DFT results

Q: What does r²SCAN+rVV10 give for arsenic on the sulfur site (site 3 of 3) in ZrPtS3Te [#156] (16.7% As doping)?
A: The cell length a is 3.718 angstrom, the cell parameter along the c axis is 11.57 angstrom, the average distance from the dopant site to its 3 nearest neighbors is 2.471 angstrom and the volume change per atom is 0.406 %.

Q: What does r2SCAN give for Ti substituting for In (site 2 of 5) in In5AlP2As4 [P3m1] (20% Ti)?
A: The total spin magnetic moment of the cell is 1 μB and the maximum atom-resolved spin moment is 0.873 μB.

Q: What does PBEsol give for ordered SnTe0.5Se0.5 [#123] (remark: doubtful: differences from other cells or methods may come from unequal k-meshes, smearings or other settings)?
A: The highest phonon frequency at q = 0 for the cell used in the calculation is 110.1 cm-1.

Task: estimate the PBEsol result for ZrPS (100) [#129] (3.6 Å thick film).
Answer: WF 4.9 eV

Task: estimate the r²SCAN+SOC result for a neutral Al-on-S antisite in Zr3AlS [Cmcm] (30-atom cell, from the pure elements) (remark: doubtful: it includes the strain energy of another functional's geometry).
Answer: formation energy E_f 5.0 eV

Q: What does r²SCAN+SOC give for Ba2Ag3ZnAl4 [#115]?
A: The density of electronic states g(E) within roughly 0.4 eV on either side of the Fermi level is 0.556 states/eV per atom.

Q: What does optB88-vdW give for neutral antisite titanium on the ruthenium sublattice (next to 6 Ru, 4 Sc and 4 Ti) in ScTi2Ru3 [#123] (54-atom simulation cell, with respect to the elemental phases) (remark: doubtful: it includes the strain energy of another functional's geometry)?
A: The formation energy E_f is 2.2 eV.

Q: What does SevenNet-0 (machine-learned potential) give for Zr6CO2 (10-10) [#162] (19.5 Å thick film)?
A: The surface energy is 0.9 J m⁻².

Q: What does rev-vdW-DF2 give for ordered Ba0.5Sr0.5Tl2O2 [#10] (remark: doubtful: it relaxed to a cell whose proportions differ from the given one's by over 8%)?
A: The Voigt–Reuss–Hill shear modulus is 17.36 GPa, the Hill-averaged Young's modulus is 44.69 GPa, the highest phonon frequency at q = 0 for the cell used in the calculation is 395.5 cm-1, the energy relative to the composition-weighted average of SrTl2O2 and BaTl2O2 in their R-3m forms is 5.789 meV atom⁻¹ and the Poisson's ratio (Voigt–Reuss–Hill average) is 0.287.

Task: estimate the r2SCAN result for CeRuSn (001) [#12] (19.2 Å thick film).
Answer: WF 4.1 eV

Task: estimate the r2SCAN result for a neutral vacancy on the germanium sublattice (next to 1 Ge and 3 Sn) in ordered Sn0.5Ge0.5 [#8] (36-atom supercell).
Answer: density of electronic states g(E) within roughly 0.4 eV on either side of the Fermi level 0.211 states/eV per atom

Q: What does MS1 give for Co substituting for Cu (site 1 of 2) in YBCO-124 (Ba2YCu4O8) (25% Co)?
A: The density of electronic states g(E) within roughly 0.4 eV on either side of the Fermi level is 0.199 states/eV per atom and the DOS spin polarization near E_F is -17.79 %.

Task: estimate the r²SCAN+SOC result for calcium on the lanthanum site (13-fold site) in Mg4La2RhAg [#38] (1 in every 8 substituted) (remark: doubtful: it includes the strain energy of another functional's geometry).
Answer: energy of substitution 0.2 eV

Q: What does PBEsol give for lithium on the gold site in Ti4AuC2As [#187] (1 in every 4 substituted)?
A: The energy of substitution is 0.9 eV.

Task: estimate the r²SCAN+D3(BJ) result for selenium on the iodine site in ZrIBr2 [#38] (1 in every 8 substituted).
Answer: energy of substitution -0.2 eV

Task: estimate the mBEEF result for lanthanum on the barium site in BaMnAl3 [#221] (1 in every 8 substituted) (remark: doubtful).
Answer: density of electronic states g(E) within roughly 0.4 eV on either side of the Fermi level 0.348 states/eV per atom

Task: estimate the SCAN result for FeGe [#221] (remark: doubtful).
Answer: density of electronic states g(E) within roughly 0.4 eV on either side of the Fermi level 0.349 states/eV per atom

Q: What does TPSS give for AcHO2 (100) [#11] (13.0 Å thick film)?
A: The calculated direct gap E_g,dir is 3.457 eV.

Task: estimate the r2SCAN result for sulfur on the phosphorus site (site 1 of 3) in W2P3 [#12] (1 in every 18 substituted).
Answer: cell length a 12.75 angstrom, b 3.222 angstrom, cell parameter along the c axis 9.263 angstrom, average distance from the dopant site to its 4 nearest neighbors 2.417 angstrom and volume change per atom 0.279 %

Q: What does PBEsol+DMFT give for copper on the germanium site in thortveitite-type Sc2Ge2O7 (1 in every 8 substituted)?
A: The maximum dynamically screened moment of a d shell in the paramagnetic state is 0.079 μB and the maximum equal-time d-shell moment is 0.842 μB.

Task: estimate the MACE-MPA-0 (machine-learned potential) result for ScCuSnS3 [#36].
Answer: cell volume per atom 21 Å3/atom

Task: estimate the r2SCAN result for Sc11Ti2Cu13O26 [P-1] (close pair).
Answer: minimum distance between the two titanium atoms 3.151 angstrom

Task: estimate the HSE06 result for ordered ZnSn0.5Ge0.5As2 (100) [#82] (14.4 Å thick film).
Answer: average nearest-neighbor distance 2.456 angstrom, film thickness t from the outermost nuclear positions 14.64 angstrom and separation of the closest pair of atoms 2.335 angstrom

Q: What does HSE06 give for Al substituting for Fe in FePd2Ni5 [Pbam] (1 in 4)?
A: The density of electronic states g(E) within roughly 0.4 eV on either side of the Fermi level is 0.287 states/eV per atom, the DOS spin polarization near E_F is -34.47 %, the total spin magnetic moment of the cell is 29.99 μB and the maximum atom-resolved spin moment is 3.626 μB.